Simulation summary

Ru on Ga's site in wurtzite GaN in P63mc (charge +2, spin 1/2, about Cs symmetry, nucleus: Ga with 4 N at 1.92 to 2.02 Å, 3.24 Å from the atom with the most spin, mean of 2 alike) was studied in r²SCAN on HSE06 geometries (remark: the isotropic part lacks core polarization; in a test radical the isotropic part was over 25% off the all-electron value), where its gallium-69 contact hyperfine constant equals 5.99 MHz and its anisotropic part (A∥ − a$_{iso}$)/2 of the ⁶⁹Ga hyperfine interaction equals 1.87 MHz.